Computed values

## protolytic cleavage of a ligand from RhF₆ by CH₃C(O)OH yielding Rh(CH₃C(O)O)F₅ and HF in the gas phase
ωB97X-D3(BJ) results
r_Rh–O (new bond in product 1): 2.03 angstrom
Mayer bond order between the newly bonded Rh and O atoms in the first product: 0.54
net atomic charge of Rh in the first product by Hirshfeld partitioning: 0.89 e
length of the newly formed H–F bond in the second product: 0.93 angstrom
Mayer bond index for the H-F bond formed in the second product: 0.97